Calculated properties

MACE-MPA-0 (machine-learned potential) gives AuBiW2O8 [I-4] a lowest zone-centre optic mode frequency (negative when imaginary) of -44.84 cm^-1. SOGGA predicts that RhPdCuAl [F-43m] has a lowest zone-centre optic mode frequency (negative when imaginary) of 182.5 cm^-1. PET-OMAD-S (machine-learned potential) gives In2Ga2PAs3 [R3m] (+2% biaxial strain in the (10-10) plane) a lowest zone-centre optic mode frequency (negative when imaginary) of 36.61 cm^-1. PET-OMat-S (machine-learned potential) gives ordered HgS0.25Te0.75 [R3m] a lowest zone-centre optic mode frequency (negative when imaginary) of 17.96 cm^-1. HSE06 gives Zr3TaC2N2 [R-3m] a lowest zone-centre optic mode frequency (negative when imaginary) of 116.2 cm^-1. r2SCAN gives Cs2AuCl [Cmcm] a lowest zone-centre optic mode frequency (negative when imaginary) of 15.90 cm^-1. PET-OMAD-S (machine-learned potential) predicts that V4WC4 [I4/m] has a lowest zone-centre optic mode frequency (negative when imaginary) of 75.52 cm^-1. PBEsol gives RuCuBi2O6 [R3] (at 6 GPa) (remark: not the ground state) a lowest zone-centre optic mode frequency (negative when imaginary) of 88.41 cm^-1. PET-OMat-S (machine-learned potential) gives chalcopyrite CuGaTe2 [I-42d] (+2% uniaxial strain along [100]) a lowest zone-centre optic mode frequency (negative when imaginary) of 52.90 cm^-1. optB88-vdW gives fluorite-type PtSn2 [Fm-3m] a lowest zone-centre optic mode frequency (negative when imaginary) of 112.8 cm^-1. PET-OMat-S (machine-learned potential) predicts that BaIrRhB2 [I-4m2] has a lowest zone-centre optic mode frequency (negative when imaginary) of 70.79 cm^-1. HSE06 gives Cd2MnS3 [P63mc] (+1% biaxial strain in the (11-20) plane) (remark: not the ground state) a lowest zone-centre optic mode frequency (negative when imaginary) of 27.64 cm^-1.